First-principles data

r2SCAN gives tetragonal NaBe4N3 (P4/mmm) a net magnetic moment of 0.00 μB per atom.
HSE06 predicts that monoclinic Ca2YCuS4 (C2/m) has a calculated band gap of 1.91 eV.
HSE06 predicts that hexagonal TlYTe2 (P6_3/mmc) has a calculated least direct gap of 2.14 eV.
PBE predicts that rhombohedral Mg3TeO6 (R-3) has a net magnetic moment of 0.00 μB per atom.
r2SCAN+U predicts that triclinic CaFe11O16 (P1) has a formation energy of -1.75 eV per atom.
r2SCAN gives Mn4FeCo2 (I4/mmm) a volume of 12.9 Å³ per atom.
PBEsol+DMFT at 600 K with a fixed double counting predicts that Co2Cu (R-3m) (double counting: fixed, kelvin: 600) has a magnetic ions' share of the states at the poorer edge of the gap by DMFT, taken as 0 if there is no gap or a wide band sets it of 0.0 %.
r2SCAN gives orthorhombic FeN2 (Pnnm) a density of 5.77 g/cm³, an energy above competing phases of 262 meV/atom, a cohesive energy of 4.58 eV/atom and a states at Fermi level of 0.22 per eV per atom.
r2SCAN predicts that monoclinic Cu3Mn2Cl10 (C2/m) has a density of 3.52 g/cm³, an energy above competing phases of 62 meV/atom, a cohesive energy of 3.11 eV/atom and a states at Fermi level of 0.54 per eV per atom.
r2SCAN+U predicts that tetragonal BaFeSi2O6 (I4/m) has a net magnetic moment of 0.00 μB per atom.
HSE06 predicts that K3Lu(O2)3 (P-62m) has a calculated band gap of 4.07 eV.
r2SCAN+rVV10 predicts that tetragonal Pb4InTe5 (I4/mmm) has a net magnetic moment of 0.00 μB per atom.